Simulation summary

When a (11-20) slab of RhSrBaGe (R3m) (film 6.5 angstroms in thickness) is calculated with HSEsol+SOC, the calculated VBM–CBM gap is 0.0 eV. When Ni$_4$Ti$_7$La (Cm) (close dopant pair) is calculated with HSE06 (remark: doubtful: it includes the strain energy of another functional's geometry), the defect–defect interaction energy (negative if attractive) is -1.921 eV. We ran HISS on a (11-20) slab of Cd$_3$MgSeTe$_3$ (P3m1) (film 11.3 angstroms in thickness) and found that its IP is 6.2 eV. When a (110) slab of Al$_2$Au$_7$Mg (I4/mmm) (film 6.4 angstroms in thickness) is calculated with HSE06 (remark: doubtful: it includes the strain energy of another functional's geometry), the specific surface energy is 0.9 J/m2. When a (100) slab of NiCoScGe$_2$ (I-4m2) (film 3.8 angstroms in thickness) is calculated with HSE06 (remark: doubtful), the magnetization M is 0.4 μB/atom. We ran r²SCAN+SOC on a Sb-on-Bi substitution (SbBi) in BiCuCa (P4/nmm) (1-in-8 replacement) and found that its near-Fermi-level density of states (DOS, window half-width ≈ 0.4 eV) is 0.132 states/eV per atom. We ran rVV10 on ScY$_5$N$_6$ (C2/m) and found that its calculated energy gap between occupied and unoccupied states is 0.171 eV. When an atomically thin sheet of V$_2$Hf$_2$S$_4$Te$_3$Se is calculated with r2SCAN (remark: doubtful), the electron work function is 5.4 eV.